- diamond cubic Si (Fd-3m), Au on Si's site next to Sn on Si's site, charge +1, spin 1, about C3v symmetry, nucleus: Sn with 3 Si at 2.54 Å and 1 Au at 2.70 Å, part of the defect, 2.7 Å from the atom with the most spin: DD-PBE0 on HSE06 geometries (remark: the ground state is unsure; rough, as it's sensitive to the k-mesh; the isotropic part lacks core polarization) Fermi contact term of the ¹¹⁹Sn hyperfine interaction 49.2 MHz, A$_{dip}$(¹¹⁹Sn) (A∥ = A$_{iso}$ + 2A_dip) 3.61 MHz
- rutile tin dioxide, N$_{\mathrm{O}}$–N$_{\mathrm{O}}$ pair, charge -1, spin 1/2, about Cs symmetry, nucleus: Sn with 6 O at 2.04 to 2.07 Å, 4.7 Å from the atom with the most spin: DD-PBE0 on HSE06 geometries (remark: the isotropic part lacks core polarization) Fermi contact term of the ¹¹⁹Sn hyperfine interaction 22.2 MHz, A$_{dip}$(¹¹⁹Sn) (A∥ = A$_{iso}$ + 2A_dip) 0.60 MHz
- monoclinic HfO2 (P21/c), Sn on Hf's site next to Ti on Hf's site, charge +1, spin 1/2, about C1 symmetry, nucleus: Sn with 7 O at 2.03 to 2.37 Å, part of the defect, 2.27 Å from the atom with the most spin: r2SCAN on HSE06 geometries (remark: the isotropic part lacks core polarization) Fermi contact term of the ¹¹⁹Sn hyperfine interaction 83.6 MHz, A$_{dip}$(¹¹⁹Sn) (A∥ = A$_{iso}$ + 2A_dip) 3.44 MHz
- c-indium(III) oxide, Sn$_{\mathrm{In}}$–Zn$_{\mathrm{In}}$ pair, charge +1, spin 1/2, on the In site with 6 O at a mean 2.19 Å and the In site with 6 O at a mean 2.19 Å, about C1 symmetry, nucleus: Sn with 6 O at 2.06 to 2.14 Å, part of the defect, 5.67 Å from the atom with the most spin: DD-PBE0 on HSE06 geometries (remark: a lower, rearranged state exists; the isotropic part lacks core polarization) Fermi contact term of the ¹¹⁹Sn hyperfine interaction 1.72 MHz, A$_{dip}$(¹¹⁹Sn) (A∥ = A$_{iso}$ + 2A_dip) -0.15 MHz